Task: estimate the r2SCAN+D3(BJ) result for Na$_2$YScSeS$_3$ [No. 6].
Answer: ε$_∞$ (isotropic average) 5.293 and zero-frequency electronic refractive index (directional average) 2.301

Q: What does MACE-MPA-0 (machine-learned potential) give for Sc$_4$PdAg$_3$ [No. 123]?
A: The softest optical mode frequency at q = 0 (negative if unstable) is 53.86 cm^-1.

Task: estimate the optPBE-vdW result for SnTe [No. 166] ((0001) biaxial strain, ε = +0.75%).
Answer: softest optical mode frequency at q = 0 (negative if unstable) 40.01 cm^-1

Task: estimate the PBEsol result for V3AuCu [I4mm].
Answer: theoretical bandgap 0.00 eV